Formula  Functional  Remark  Work of separation [J/m²]
orthorhombic CaSc2O4(001) covered by rutile-type IrO2(110)  r2SCAN+rVV10  this method failed a lab check: work of separation  1.32